Computed values

Compound, Space group, Case, Functional, Remark, Result
wurtzite AlN, P63mc, "S on N's site next to Si on Al's site, charge 0", r²SCAN, "such values missed their lab check, which had only other elements", "Al 2p core-electron binding energy shift ΔCEBE referenced to defect-free bulk (initial-state model, mean of 4 atoms at a distance of 2.9 Å from the defect centre) 0.28 eV; initial-state ΔE_B(Al 2p), defective minus perfect crystal, for a single atom 3.4 Å from the defect centre (lower signed value of 2 site types there) -0.30 eV; Al 2p BE(defective) − BE(pristine), initial state only, 2-atom mean for the higher-valued of 2 kinds of site at 3.4 Å from the defect centre 0.09 eV; Al 2p XPS binding energy shift from the pristine host (initial-state approximation, one atom 3.5 Å away from the defect center) -0.28 eV; Al 2p XPS binding energy shift from the pristine host (initial-state approximation, one atom 5.9 Å away from the defect center) -0.35 eV"
α-Al2O3, R-3c, "C on O's site next to Zr on Al's site, charge +1", r²SCAN, "such values missed their lab check, which had only other elements", "Al 2p XPS binding energy shift from the pristine host (initial-state approximation, one atom 2.1 Å away from the defect center) 0.08 eV; Al 2p XPS binding energy shift from the pristine host (initial-state approximation, one atom 2.2 Å away from the defect center) -0.16 eV; Al 2p XPS binding energy shift from the pristine host (initial-state approximation, one atom 2.7 Å away from the defect center) -0.05 eV; Al 2p XPS binding energy shift from the pristine host (initial-state approximation, one atom 3.0 Å away from the defect center) 0.48 eV"
zinc-blende AlAs, F4̄3m, "Hᵢ-Hᵢ pair, charge 0", r²SCAN, "such values missed their lab check, which had only other elements; one k-point can split like atoms by about 0.3 eV", "Al 2p core-electron binding energy shift ΔCEBE referenced to defect-free bulk (initial-state model, mean of 4 atoms at a distance of 2.5 Å from the defect centre) 0.06 eV; Al 2p core-electron binding energy shift ΔCEBE referenced to defect-free bulk (initial-state model, mean of 4 atoms at a distance of 4.7 Å from the defect centre) 0.01 eV"